DFT results

With harmonic transition-state theory on RPBE//rev-vdW-DF2, we obtain for the reaction H2O* + Cl* → HCl* + OH* on the Co(0001) surface a log10 of the forward rate constant in site⁻¹ s⁻¹ at 200 °C and unit coverages of 1.7, a log10 of the forward rate constant in site⁻¹ s⁻¹ at 300 °C and unit coverages of 3.7, a log10 of the forward rate constant in site⁻¹ s⁻¹ at 400 °C and unit coverages of 5.2 and a log10 of the reverse rate constant in s⁻¹ at 300 °C, per site at unit coverages of 12.6.
With HSE06+rVV10 on r2SCAN+rVV10 geometries, we obtain for one W atom on free-standing graphene with a six-atom hole (one ring) whose 6 rim atoms each carry one F (remark: not checked against measurements; a trap on the path costs more to leave; the highest hop lies on one face, not in the crossing; assumes that the spin changes freely) a trans-sheet penetration energy barrier measured from the as-landed position of 1.82 eV.
Calculations on Ni_Si in 4H-carborundum in #186 (4H polytype, charge -2, spin 1, on the hexagonal site of Si, about C3v symmetry, nucleus: C with 4 Si at 1.87 to 1.91 Å, 4.74 Å from the atom with the most spin, mean of 3 alike) with r2SCAN on HSE06 geometries yield an atomic spin population (Voronoi partitioning) of 0.003 electrons.
With DFT-PBEsol, we obtain for polar orthorhombic (Pca21) ZrO2 with Se on 1.56% of the anion sites (stress-free, Zr32O63Se cell) (remark: not checked against measurements) a direction-averaged optical permittivity of 5.70.
Calculations on gaseous BMe(OiPr) (name: isopropoxo(methyl)boron) with ωB97M-V without VV10//ωB97X-D3(BJ) yield a molecular dipole moment of 1.27 D.
With HSE06 at r2SCAN's lattice, we obtain for H_i–V_Al in α-aluminum(III) oxide in #167 (charge -2, C1 symmetry, local vibrational mode: the 2nd highest of 3, a bend or wag of H across its bond to O) a harmonic vibrational wavenumber of 1068 cm-1.
With harmonic transition-state theory on rev-vdW-DF2, we obtain for the reaction Si2H6* → SiH3SiH2* + H* on Mo(110) precovered with 2.9 (CH3)3CN per nm² (1.75 nm² cell) (remark: this method missed its lab check on clean surfaces' barriers; an adsorbed state may be short-lived; the saddle is mainly another motion than the bond's breaking) a log10 of the reverse rate constant in s⁻¹ at 300 °C, per site at unit coverages of -13.3.
With rev-vdW-DF2, we obtain for the band of the O-H stretch of hydrogen-bonded OH bonded to two Hf (2 modes per cell) at the reacting site before the step O-H* + HfCl4 → O-HfCl3* + HCl on hydroxylated m-HfO2(-111) surface (OH coverage: 2.3 nm⁻² terminal, 2.3 nm⁻² bridging) (1.3 nm² cell) (remark: not checked against measurements) an IR intensity per cell with the field normal to the surface of 73 km/mol.
With ωB97X-D3(BJ), we obtain for gaseous RuH(CO)⁺ (triplet, cation of: carbonylhydridoruthenium) a zero-point vibrational energy (ZPVE) of 0.394 eV.
With rev-vdW-DF2, we obtain for the decomposition of adsorbed MoO2(NH3)Br2 to adsorbed MoO2Br2 and NH3 over the Mo/N-terminated (001) surface of β-Mo2N (remark: this method puts whole depositions too far uphill; the program warned about an electronic state) a ΔE_rxn (species adsorbed separately) of -0.17 eV.
Calculations on H2 adsorbed on Mo(cht)(CO)2* on a-Si3N4 (4.3 NH2 and 4.3 NH per nm²), formed via Mo(cht)(CO)3 → Mo(cht)(CO)2* + CO (1.16 nm² cell, gas at 10 Pa) with transition-state theory on rev-vdW-DF2//r2SCAN+rVV10 (remark: not checked against measurements; one patch of a glass that a learned potential made; the slab has a lower form) yield a log10 of the equilibrium fractional coverage of the molecular (non-dissociated) precursor state at 250 °C, ignoring its reactions of -8.0.
Calculations on Pca2_1 Hf0.5Zr0.5O2:(Y,Gd) with 6.25% Y and 6.25% Gd on the cation sublattice and 3.12% charge-compensating V_O on the O sublattice (stress-free, one quasi-random Hf14Zr14Y2Gd2O62 cell) with DFT-r2SCAN (remark: not checked against measurements) yield a direction-averaged optical permittivity of 4.72.